Calculated properties

PET-OMat-S (machine-learned potential) run on SrAu2 (P6/mmm, hexagonal), keeping the BaAu2 lattice finished: G_VRH = 12.75 GPa, E_VRH = 34.09 GPa, single-crystal elastic constant C11 = 72.31 GPa, single-crystal elastic constant C12 = 52.83 GPa, single-crystal elastic constant C13 = 12.85 GPa, single-crystal elastic constant C33 = 43.11 GPa
rev-vdW-DF2 run on InGa3P4 (P3m1, trigonal), -2% (10-10) biaxial strain finished: directionally averaged hole effective mass (harmonic mean) = 0.269 m0, strain energy = 9.265 meV atom⁻¹, average in-plane stress (σxx + σyy)/2 (tensile > 0) = -3.391 GPa
BEEF-vdW run on Sr2Mn4PbSi3 (Amm2, orthorhombic) finished: D(E) averaged from about 0.2 eV below to about 0.2 eV above EF = 0.476 states/eV per atom, electron spin polarization in an energy window around EF = 6.46 %, max. atomic spin moment ms = 2.106 Bohr magnetons
SOGGA run on PdCu4Ag2In2 (C2/m) finished: D(E) averaged from about 0.2 eV below to about 0.2 eV above EF = 0.329 states/eV per atom
r²SCAN+D4 run on Ag3CuS2 (I4_1/a, tetragonal), +1.6% (001) biaxial strain finished: 50th-percentile optical transition energy = 4.143 eV
r²SCAN run on Ta4RhFe3 (P4/mmm, tetragonal) finished: heat of formation = -0.12 eV/atom
HSE run on LaNi2Ge (Cmcm, orthorhombic), +1.6% (001) biaxial strain finished: D(E) averaged from about 0.2 eV below to about 0.2 eV above EF = 0.511 states/eV per atom
GGA-PBEsol run on Mo5Re (C2/m, monoclinic) finished: volume per atom = 15.2 A^3/atom